At the r2SCAN+rVV10 level, KGaTe2 in I-42d shows a relative energy of the α-NaFeO2-type form of 186 meV per atom.
At the r2SCAN+rVV10 level, chalcopyrite copper gallium ditelluride shows a relative energy of the α-NaFeO2-type form of 208 meV per atom.
According to r²SCAN, GeIn$_2$Se in I$\bar{4}$2d, no. 122 has a relative energy of the α-NaFeO2-type form of 150 meV per atom.
According to r2SCAN+rVV10, chalcopyrite lithium aluminum ditelluride has a relative energy of the α-NaFeO2-type form of 110 meV per atom.
At the r²SCAN level, AsIZn$_2$ in I$\bar{4}$2d, no. 122 shows a relative energy of the α-NaFeO2-type form of 249 meV per atom.
At the r²SCAN level, ordered chalcopyrite zinc tin diphosphide shows a relative energy of the α-NaFeO2-type form of 329 meV per atom.
According to r2SCAN+rVV10, chalcopyrite AISe in I$\bar{4}$2d, no. 122 has a relative energy of the α-NaFeO2-type form of 23 meV per atom.